Simulation summary

* MgZnTe2O8 (P2): PET-OMat-S (machine-learned potential) lowest zone-center optical phonon frequency (negative if imaginary) 121.5 cm^-1